DFT results

Compound & Symmetry & System & Functional & Remark & ΔH_f [eV per atom] & observed \\
\hline
4H-ZnS & P63mc & started as P63mc (form 2) & rev-vdW-DF2 & doubtful: it includes the strain energy of another functional's geometry & -0.9 & ZnS (phase not stated): formation enthalpy -1.05 eV/atom (298 K) \\
ordered Ga0.5Al0.5Sb & Cm & - & DFT (LDA) & - & -0.2 & - \\
NiNa2CsF5 & P4/mbm & - & PBE+U & - & -2.5 & - \\
BaSrHf2O6 & P4/mmm & - & DFT-PBE & doubtful: it includes the strain energy of another functional's geometry & -3.3 & - \\
In8MnLu2 & P4/mmm & - & DFT-PBE & - & -0.2 & - \\
Sn2NaTlI6 & P4/mmm & - & PET-MAD-S 1.6 (machine-learned potential) & - & -0.7 & - \\
SnGeSb4Se8 & Cm & - & DFT (r2SCAN) & doubtful: it includes the strain energy of another functional's geometry & -0.2 & - \\
Ta3Nb2N5 & Cm & - & MACE-MPA-0 (machine-learned potential) & - & -1.1 & - \\
GeSnPCl & R3m & - & PET-OMat-S (machine-learned potential) & doubtful: it relaxed to a cell whose proportions differ from the given one's by over 8% & -0.3 & - \\
VNb2CN2 & Immm & - & DFT-PBE & doubtful & -0.8 & - \\
NbCoSc2O6 & C2/m & - & optB88-vdW & doubtful: it includes the strain energy of another functional's geometry & -2.9 & - \\
Hf2CaBaO6 & Amm2 & - & TPSS & - & -3.4 & - \\
LaYSi2O7 & C2 & - & DFT (LDA) & doubtful: it includes the strain energy of another functional's geometry & -3.6 & - \\
SnWSi & Cm & - & DFT (r2SCAN) & - & 0.2 & - \\
In3Au3Hf2 & Amm2 & - & DFT-PBEsol & - & -0.3 & - \\
ordered Nb0.25Ta0.75O2 & C2/m & - & SCAN & doubtful: it includes the strain energy of another functional's geometry & -2.8 & - \\
BiAuCs2I6 & P4/mmm & - & DFT-PBEsol & - & -0.9 & - \\
Pt3RhAl4 & R3 & - & MACE-MPA-0 (machine-learned potential) & - & -1.1 & - \\
PbZrTe4 & Cmc2_1 & - & PBE+D3(BJ) & - & -0.5 & - \\
ScAsO4 & I-4 & - & MACE-MPA-0 (machine-learned potential) & - & -2.3 & - \\
Na2PdH4 & I4/mmm & - & DFT (r2SCAN) & doubtful: it includes the strain energy of another functional's geometry & -0.3 & - \\
B8N7P & Fmm2 & - & rev-vdW-DF2 & - & -0.9 & - \\
TiZrSr2O6 & P4/mmm & - & SCAN & doubtful: it includes the strain energy of another functional's geometry & -3.6 & - \\
Nb3ZrSi4 & Pmmm & - & PET-OMat-S (machine-learned potential) & - & -0.4 & - \\
RuNb4VN6 & P3m1 & - & DFT-PBE & doubtful: it includes the strain energy of another functional's geometry & -0.7 & - \\
MoW2ZrN4 & P3m1 & - & DFT (LDA) & doubtful: it includes the strain energy of another functional's geometry & -0.9 & - \\
In2CuAgS4 & I-4 & - & DFT (LDA) & doubtful: it includes the strain energy of another functional's geometry & -0.5 & - \\
ZrSe2 & P4_2/nmc & - & PET-OMAD-S (machine-learned potential) & - & -1.1 & - \\
PtInAl & F-43m & - & DFT (LDA) & - & -0.6 & - \\
PbSi & P63mc & - & DFT-PBE & - & 0.5 & - \\
ScCdS2Cl & P2/m & - & DFT (LDA) & - & -1.2 & - \\
TiHfSn2O6 & I4mm & - & DFT-PBEsol & - & -2.4 & - \\